DFT results

formula	case	theory	remark	oxygen-17 quadrupolar coupling C_Q [MHz]
low-density amorphous InGaZnO4 (5.24 g/cm³)	O atom (bonded to 2 Ga and 1 Zn at 1.84 to 1.95 Å), defect-free, quenched sample 4	HSE06 on r2SCAN geometries	such values missed their lab check; a learned potential made the glass	5.85